First-principles data

## aluminium (space group Fm-3m), (111) cleavage through a layer of substitutional Re on Al sites, 3.63 Re per nm² or 1 per 4 primitive cells of the plane, neutral cell, cut between atomic planes 2.30 Å apart
PBEsol on rescaled r2SCAN geometries results
remark: not checked against measurements
energy per unit cross-sectional area to cleave into two relaxed surfaces: 2.36 J m-2

## TaC (space group Fm-3m), cleavage on the (110) plane, with a stepped cut in a cell of 4.46 × 6.31 Å
PBEsol on rescaled r2SCAN geometries results
remark: not checked against measurements; may be of another magnetic state; may depend on the slab's thickness
work of cleavage into two relaxed surfaces with the energetically most favourable structure found at the r2SCAN level: 5.51 J m-2

## titanium disilicide (space group Fddd), mode I cleavage on (010), C54 structure, axes b < a < c, cut between atomic planes 1.20 Å apart, with Ti and Si outermost on both sides
RPBE on rescaled r2SCAN geometries results
remark: not checked against measurements
Griffith work of fracture after relaxation in a 1×1 in-plane cell (both fracture surfaces together): 3.79 J m-2
rigid W$_{sep}$ (both faces together, unrelaxed): 4.01 J m-2
maximum traction under rigid separation (estimated at the r2SCAN peak-traction opening): 29.5 GPa

## BaF2 (space group Fm-3m), cleavage on the (110) plane, fluorite-type structure, with a stepped cut in a cell of 4.38 × 12.39 Å
r2SCAN+rVV10 on r2SCAN geometries results
remark: not checked against measurements
work of cleavage into two relaxed surfaces with the energetically most favourable structure found at the r2SCAN level: 1.111 J m-2

## lead monotelluride (space group Fm-3m), mode I cleavage on (110), cut between atomic planes 2.31 Å apart, with Pb and Te outermost on both sides
PBEsol on rescaled r2SCAN geometries results
remark: not checked against measurements
Griffith work of fracture after relaxation in a 1×1 in-plane cell (both fracture surfaces together): 0.882 J m-2
rigid W$_{sep}$ (both faces together, unrelaxed): 0.984 J m-2
maximum traction under rigid separation (estimated at the r2SCAN peak-traction opening): 6.10 GPa

## cobalt metal (space group P6$_{3}$/mmc), (0001) cleavage through a layer of substitutional Ru on Co sites, 4.78 Ru per nm² or 1 per 4 primitive cells of the plane, neutral cell, cut between atomic planes 1.98 Å apart
r2SCAN on rescaled PBEsol geometries results
remark: not checked against measurements
energy per unit cross-sectional area to cleave into two relaxed surfaces: 4.31 J m-2

## hafnium(III) nitride (space group Fm-3m), mode I cleavage on (110), cut between atomic planes 1.60 Å apart, with Hf and N outermost on both sides
RPBE on rescaled r2SCAN geometries results
remark: not checked against measurements
Griffith work of fracture after relaxation in a 1×1 in-plane cell (both fracture surfaces together): 4.65 J m-2
rigid W$_{sep}$ (both faces together, unrelaxed): 5.06 J m-2
maximum traction under rigid separation (estimated at the r2SCAN peak-traction opening): 37.5 GPa

## iridium (space group Fm-3m), mode I cleavage on (311), cut between atomic planes 1.16 Å apart
r2SCAN+rVV10 on r2SCAN geometries results
remark: not checked against measurements
Griffith work of fracture after relaxation in a 1×1 in-plane cell (both fracture surfaces together): 7.16 J m-2
rigid W$_{sep}$ (both faces together, unrelaxed): 7.66 J m-2
maximum traction under rigid separation (estimated at the r2SCAN peak-traction opening): 44.1 GPa

## C54 TiSi2(001) / about 5 Å of melt-quenched TiN / C54 TiSi2(001) junction, the lowest in energy of 3 small samples, listed from the bottom up, close-packed rows parallel, with a the shortest axis and c the longest
r²SCAN results
remark: this method missed its lab check; a learned potential made the glass; the film has reacted with the leads; the parted faces rebuild; it has moments that may be an artifact
relaxed work of separation at the weakest unrelaxed cut: 3.09 J m-2

## elemental ruthenium (space group P6$_{3}$/mmc), decohesion at a (0001) layer of interstitial hydrogen atoms, 3.95 H per nm² or 1 per 4 primitive cells of the plane, neutral cell, cut between atomic planes 2.13 Å apart
r²SCAN results
remark: not checked against measurements
energy per unit cross-sectional area to cleave into two relaxed surfaces: 5.10 J m-2

## niobium trialuminide (space group I4/mmm), mode I cleavage on (001), D022 structure, cut between atomic planes 2.14 Å apart, with Al outermost on one side and Nb and Al on the other
r2SCAN+rVV10 on r2SCAN geometries results
remark: not checked against measurements; may depend on the slab's thickness
Griffith work of fracture after relaxation in a 1×1 in-plane cell (both fracture surfaces together): 4.90 J m-2

## TaAl3 (space group I4/mmm), cleavage on the (110) plane, D022 structure, cut between atomic planes 1.36 Å apart, with Al outermost on one side and Ta and Al on the other
RPBE on rescaled r2SCAN geometries results
remark: not checked against measurements
Griffith work of fracture after relaxation in a 1×1 in-plane cell (both fracture surfaces together): 2.86 J m-2
rigid W$_{sep}$ (both faces together, unrelaxed): 3.87 J m-2
maximum traction under rigid separation (estimated at the r2SCAN peak-traction opening): 27.6 GPa

## Cu (space group Fm-3m), cleavage through a sheet of As on Cu sites in the (111) plane, 4.52 As per nm² or 1 per 4 primitive cells of the plane, neutral cell, cut between atomic planes 2.06 Å apart
r²SCAN results
remark: not checked against measurements
energy per unit cross-sectional area to cleave into two relaxed surfaces: 2.22 J m-2

## titanium(III) nitride (space group Fm-3m), mode I cleavage on (311), cut between atomic planes 0.64 Å apart, with N outermost on one side and Ti on the other
r²SCAN results
remark: not checked against measurements; r2SCAN probably overstates the clean faces' magnetism
Griffith work of fracture after relaxation in a 1×1 in-plane cell (both fracture surfaces together): 5.30 J m-2
rigid W$_{sep}$ (both faces together, unrelaxed): 6.85 J m-2
peak tensile stress in unrelaxed cleavage: 44.7 GPa
separation δ at maximum traction: 0.52 angstrom
rigid W$_{sep}$ per broken bond: 1.27 eV

## elemental silicon (space group Fd-3m), mode I cleavage on (311), with a stepped cut in a cell of 7.69 × 13.33 Å at 73°
r2SCAN+rVV10 on r2SCAN geometries results
remark: not checked against measurements
work of cleavage into two relaxed surfaces with the energetically most favourable structure found at the r2SCAN level: 3.27 J m-2

## gold (space group Fm-3m), (111) cleavage through a layer of substitutional In on Au sites, 3.39 In per nm² or 1 per 4 primitive cells of the plane, neutral cell, cut between atomic planes 2.38 Å apart
RPBE on rescaled r2SCAN geometries results
remark: not checked against measurements
energy per unit cross-sectional area to cleave into two relaxed surfaces: 0.832 J m-2